{"formula": "NdOPZn", "sg": "R-3m", "xc": "r²SCAN", "F_vib(50 K) [meV atom⁻¹]": 43, "F_vib(100 K) [meV atom⁻¹]": 40, "F_vib(200 K) [meV atom⁻¹]": 26, "F_vib(298 K) [meV atom⁻¹]": 2, "F_vib(600 K) [meV atom⁻¹]": -113, "F_vib(1000 K) [meV atom⁻¹]": -322}
{"formula": "Eu2BrClF2", "sg": "P4mm", "xc": "r²SCAN", "F_vib(50 K) [meV atom⁻¹]": 29, "F_vib(100 K) [meV atom⁻¹]": 24, "F_vib(200 K) [meV atom⁻¹]": 3, "F_vib(298 K) [meV atom⁻¹]": -29, "F_vib(600 K) [meV atom⁻¹]": -171, "F_vib(1000 K) [meV atom⁻¹]": -419}
{"formula": "BaZnO2", "sg": "P3121", "xc": "r²SCAN", "F_vib(50 K) [meV atom⁻¹]": 45, "F_vib(100 K) [meV atom⁻¹]": 42, "F_vib(200 K) [meV atom⁻¹]": 26, "F_vib(298 K) [meV atom⁻¹]": 1, "F_vib(600 K) [meV atom⁻¹]": -116, "F_vib(1000 K) [meV atom⁻¹]": -328}
{"formula": "Dy(SeO3)Cl", "sg": "Pnma", "xc": "r²SCAN", "F_vib(50 K) [meV atom⁻¹]": 56, "F_vib(100 K) [meV atom⁻¹]": 53, "F_vib(200 K) [meV atom⁻¹]": 38, "F_vib(298 K) [meV atom⁻¹]": 14, "F_vib(600 K) [meV atom⁻¹]": -96, "F_vib(1000 K) [meV atom⁻¹]": -298}
{"formula": "Nb4CrSi3", "sg": "I4/mcm", "xc": "r²SCAN", "F_vib(50 K) [meV atom⁻¹]": 46, "F_vib(100 K) [meV atom⁻¹]": 44, "F_vib(200 K) [meV atom⁻¹]": 33, "F_vib(298 K) [meV atom⁻¹]": 12, "F_vib(600 K) [meV atom⁻¹]": -91, "F_vib(1000 K) [meV atom⁻¹]": -287}
{"formula": "Zn2SnSiP4", "sg": "I-4", "xc": "r²SCAN", "F_vib(50 K) [meV atom⁻¹]": 47, "F_vib(100 K) [meV atom⁻¹]": 44, "F_vib(200 K) [meV atom⁻¹]": 31, "F_vib(298 K) [meV atom⁻¹]": 8, "F_vib(600 K) [meV atom⁻¹]": -101, "F_vib(1000 K) [meV atom⁻¹]": -304}
{"formula": "MgMnS8Sc4", "sg": "R3m", "xc": "r²SCAN", "F_vib(50 K) [meV atom⁻¹]": 40, "F_vib(100 K) [meV atom⁻¹]": 38, "F_vib(200 K) [meV atom⁻¹]": 24, "F_vib(298 K) [meV atom⁻¹]": 0.0, "F_vib(600 K) [meV atom⁻¹]": -114, "F_vib(1000 K) [meV atom⁻¹]": -325}
{"formula": "LaAgSb2", "sg": "P4/nmm", "xc": "r²SCAN+rVV10", "F_vib(50 K) [meV atom⁻¹]": 18, "F_vib(100 K) [meV atom⁻¹]": 11, "F_vib(200 K) [meV atom⁻¹]": -18, "F_vib(298 K) [meV atom⁻¹]": -58, "F_vib(600 K) [meV atom⁻¹]": -227, "F_vib(1000 K) [meV atom⁻¹]": -512}